With PBEsol ΔSCF on r²SCAN+rVV10 geometries, we obtain for a surface Pd atom (bonded to H and 9 Pd; level with the adsorbate-free surface's top heavy atom; one of 6 alike) beside reacted SiH4 (split into SiH (on Pd) and 3 × H (on Pd)) on uncovered (111) face of palladium (surface coverage 0.95 nm⁻²) (remark: its lab check passed, but had no case like this; other products may be lower) a Pd 3d5/2 core-level binding energy (CLBE, Fermi-level reference, aligned to one measured peak) of 335.06 eV and a Pd 3d5/2 BE shift from the substrate signal of -0.03 eV.